1. Zr2Ru3In in P4/mmm, on the lattice of Ta2Ru3In: HISS+SOC computed band gap 0.00 eV